We ran SOGGA on CoPd7 (space group Fm-3m) and found that its lowest ω_opt(Γ) (< 0 if imaginary) is 83.79 cm⁻¹.
When KB3S5 (space group P1) (+1.2% uniaxial strain along [010]) is calculated with HSE06 hybrid DFT, the lowest ω_opt(Γ) (< 0 if imaginary) is 62.76 cm⁻¹.